Calculated properties

r2SCAN+D3(BJ)-ATM run on B3N2P in I-4m2, no. 119 (remark: doubtful) finished: hole conductivity effective mass (directional harmonic mean) = 0.278 m0
HSE06 run on Sn3TeO4Br2 in Amm2 finished: hole conductivity effective mass (directional harmonic mean) = 0.691 m0
TASK run on Na4NiPtSe4 in Cm, no. 8 finished: hole conductivity effective mass (directional harmonic mean) = 2.388 m0
EV93 run on Cs2SrZn2S4 in C2/m, no. 12 (remark: doubtful) finished: hole conductivity effective mass (directional harmonic mean) = 1.129 m0
rev-vdW-DF2 run on HgZn3S3Se in R3m finished: hole conductivity effective mass (directional harmonic mean) = 0.251 m0
r2SCAN run on Ca3MgNb2N6 in P1 finished: hole conductivity effective mass (directional harmonic mean) = 0.723 m0, isotropic shear modulus μ (Hill approximation) = 44.56 GPa, VRH Young's modulus = 115.9 GPa, excess enthalpy over a mechanical mixture of C2/c Ca2NbN3 and C2/c Mg2NbN3 = 27.82 meV per atom, Poisson's ratio (Voigt–Reuss–Hill average) = 0.301, aggregate compressional wave velocity VP = 6.370 km/s
BLYP+D3(BJ) run on Cs2NH5 in Cm (remark: doubtful: it relaxed to a cell whose proportions differ from the given one's by over 8%) finished: hole conductivity effective mass (directional harmonic mean) = 1.284 m0, isotropic shear modulus μ (Hill approximation) = 3.73 GPa, VRH Young's modulus = 10.08 GPa, Poisson's ratio (Voigt–Reuss–Hill average) = 0.350, aggregate compressional wave velocity VP = 2.312 km/s
r2SCAN run on Sr4TaSbN2O6 in Amm2 (remark: doubtful) finished: hole conductivity effective mass (directional harmonic mean) = 0.953 m0
PBEsol run on BaSr2CrF8 in P-1, no. 2 (remark: doubtful) finished: hole conductivity effective mass (directional harmonic mean) = 7.035 m0
HISS run on CaMnCl6 in C2, no. 5 finished: hole conductivity effective mass (directional harmonic mean) = 1.269 m0, maximum site-projected spin moment = 3.368 Bohr magnetons
r2SCAN run on Ba4SeSTe2 in Pmm2, no. 25 finished: hole conductivity effective mass (directional harmonic mean) = 0.530 m0, isotropic shear modulus μ (Hill approximation) = 20.68 GPa, VRH Young's modulus = 51.92 GPa, excess enthalpy over a mechanical mixture of Pmmn Ba2SeTe and Pmmn Ba2STe = 2.610 meV per atom, Poisson's ratio (Voigt–Reuss–Hill average) = 0.255, aggregate compressional wave velocity VP = 3.611 km/s
r2SCAN+rVV10 run on CsRbCaH4 in Cmcm, no. 63 finished: hole conductivity effective mass (directional harmonic mean) = 1.315 m0